* La2AsSe (space group I41/amd): PET-OMAD-S (machine-learned potential) (remark: without LO-TO splitting) top optical phonon 147 cm-1
* (100)-oriented Pt7Sn3 surface (space group C2/m), 22.8 Å thick film: r2SCAN surface energy 0.96 J/m2
* (100)-oriented WTiSi2 surface (space group Pmn21), 7.9 Å thick film: r2SCAN density of states within about 0.2 eV of the Fermi level 0.644 states/eV per atom
* (110)-oriented BaYAgSe3 surface (space group Cmcm), 8.1 Å thick film: r2SCAN ionization energy 4.90 eV